Computed values

When V2TaNbO8 in C222 is calculated with PET-OMat-S (machine-learned potential), the K0 is 167 GPa.
We ran DFT-PBEsol on HfZrTi2N2 in Cmmm and found that its K0 is 206 GPa.
Experimentally, BeAl2O4 (chrysoberyl, Pnma) has a bulk modulus of 242 GPa (single crystal, isothermal, pressure derivative assumed 4, static compression). We ran MACE-MPA-0 (machine-learned potential) on BeAl₂O₄ (beryllium aluminium oxide) in #11 and found that its K0 is 157 GPa.
When GaAl₃Sb₃As in #6 is calculated with DFT-PBEsol, the K0 is 57 GPa.
We ran MACE-MPA-0 (machine-learned potential) on CdYO₂Br in #11 and found that its K0 is 45 GPa.
Experimentally, BaSnO3 (Pm-3m) has a bulk modulus of 146 GPa (cubic, ceramic). When perovskite barium metastannate is calculated with DFT-PBEsol, the K0 is 152 GPa.
When Cd₂Hg₂SSe₃ in #6 is calculated with DFT-PBEsol, the K0 is 53 GPa.
In experiments on CdSe (P63mc), the bulk modulus is 53 GPa. When zinc blende cadmium(II) selenide is calculated with DFT-PBE, the K0 is 46 GPa.
We ran PBE+D4 on Ba₂CaNBi in #123 and found that its K0 is 41 GPa.
When Hf2ZrS6 in C2/m is calculated with PBE+D3(BJ), the K0 is 39 GPa.
We ran PET-MAD-S 1.6 (machine-learned potential) on ordered Ge₂.₅Si₀.₅N₄ in #82 and found that its K0 is 220 GPa.
When NiZnS4 in P21/c is calculated with MACE-MPA-0 (machine-learned potential), the K0 is 78 GPa.
We ran PET-MAD-S 1.6 (machine-learned potential) on In₂Ga₃AsN₄ in #1 and found that its K0 is 133 GPa.
When Pb3ZrHf2O9 in Cm is calculated with DFT-PBEsol, the K0 is 136 GPa.
We ran PET-OMAD-S+D3(BJ) (machine-learned potential) on Bi₄SSeTe₄ in #12 and found that its K0 is 44 GPa.
We ran SevenNet-0 (machine-learned potential) on In4AlGa3N8 in Pm and found that its K0 is 150 GPa.
When Mg₂PbO₄ in #227 is calculated with DFT-PBE, the K0 is 125 GPa.
When AsP in R3m is calculated with r2SCAN+D3(BJ), the K0 is 56 GPa.
We ran DFT-PBEsol on LaRu3B2 in P6/mmm and found that its K0 is 229 GPa.
When FePtNi₂ in #47 is calculated with DFT-PBE, the K0 is 201 GPa.
We ran PET-MAD-S 1.6 (machine-learned potential) on Cu₄BiAsP₂S₄ in #6 and found that its K0 is 70 GPa.
We ran DFT-PBE on ordered K₀.₅Na₀.₅ in #221 and found that its K0 is 7 GPa.
When LiGeTaO₅ in #62 is calculated with SevenNet-l3i5 (machine-learned potential), the K0 is 102 GPa.
We ran SevenNet-l3i5 (machine-learned potential) on GaAlAsP in #24 and found that its K0 is 73 GPa.